| Formula | Symmetry | Case | Theory | Remark | Result |
|---|---|---|---|---|---|
| K2Pt | Fm-3m | holes | r²SCAN with spin–orbit coupling | The undoped crystal's own electrons and holes change the coefficient by 10 μV/K or more up to 10¹⁸ per cm³ at 600 K and up to 10²⁰ at 900 K, and the second set's often at heavier doping and lower temperature too. Those values, of which some even have their sign reversed, hang on the gap, and on giving electrons and holes the same relaxation time. HSE06 gives these bands a gap of 1.79 eV; The holes are so heavy that they may hop rather than move in bands, which the calculation assumes | Seebeck coefficient at 900 K (doping 1e+18 per cm³) -662 μV/K; Seebeck coefficient at 900 K (doping 1e+19 per cm³) -168 μV/K; Seebeck coefficient at 900 K (doping 1e+20 per cm³) 504 μV/K; Seebeck coefficient at 900 K (doping 1e+21 per cm³) 326 μV/K |
| L10 VPt | - | - | DFT-r2SCAN | - | rms displacement along one axis at 298 K (V) 0.063 Å; rms displacement along one axis at 298 K (Pt) 0.058 Å |